First-principles data

crystal; space group; theory; volume per atom [Å3/atom]
BeCN2; I-4m2; r²SCAN; 9.5
BaFe7InS32Sc15; Cm; r²SCAN; 21.3